Simulation summary

r2SCAN meta-GGA gives RbCu2F7 in P2/c, no. 13 a net magnetization of 0.00 μ_B/atom. r2SCAN meta-GGA predicts that Zn3Ni3Co2Se8 in P-4, no. 81 has a crystallographic density Dx of 5.47 g/cm³, a decomposition energy (negative if stable) of 84 meV/atom, an energy of cohesion of 3.45 eV atom⁻¹ and a D(EF) of 0.28 per eV per atom. r²SCAN0 gives KCaBe3F9 in P-6c2 a computed band-gap energy of 10.78 eV. r²SCAN+rVV10 gives BaCoS2 in Cmcm, no. 63 a net magnetization of 0.00 μ_B/atom. r2SCAN meta-GGA gives Rb2ReOF4 in Cmcm, no. 63 a computed band-gap energy of 1.54 eV. r²SCAN+rVV10 gives BaNi2BeGe in Cmcm, no. 63 (non-spin-polarized) a crystallographic density Dx of 5.33 g/cm³, an energy of cohesion of 4.22 eV atom⁻¹ and a D(EF) of 0.487 per eV per atom. r2SCAN meta-GGA predicts that thortveitite-type In2Ge2O7 in C2/m, no. 12 has an E_form of -1.84 eV atom⁻¹. r²SCAN+U gives FeVSbO6 in P42nm an E_form of -1.96 eV atom⁻¹. r2SCAN meta-GGA predicts that Cu2TcO3 in C2/m, no. 12 has a crystallographic density Dx of 6.28 g/cm³, a decomposition energy (negative if stable) of 101 meV/atom and an energy of cohesion of 4.75 eV atom⁻¹. r²SCAN+U gives NiCoAlO4 in Imma, no. 74 a net magnetization of 0.00 μ_B/atom. r²SCAN+U gives KMnVO4 in Cmcm, no. 63 a maximum on-site magnetic moment of 3.98 μ_B, a saturation magnetisation μ_0M_s of 0.00 T and a lowest energy among non-FM spin configurations, referenced to FM of -5 meV per magnetic atom. vdW-DF-cx predicts that AsS3 in P6, no. 168 has an exfoliation energy per unit area of 15.8 meV/Å^2. DFT (PBE) gives Ti3Cu4 in I4/mmm a net magnetization of 0.00 μ_B/atom. r²SCAN+U gives GaV2O4 in I41/amd an E_form of -2.37 eV atom⁻¹. r²SCAN+U gives BeFe2O4 in C2, no. 5 a maximum on-site magnetic moment of 3.92 μ_B, a saturation magnetisation μ_0M_s of 0.00 T and a lowest energy among non-FM spin configurations, referenced to FM of -58 meV per magnetic atom. r2SCAN meta-GGA predicts that La2CeAs3 in P-3m1, no. 164 has a computed band-gap energy of 0.00 eV.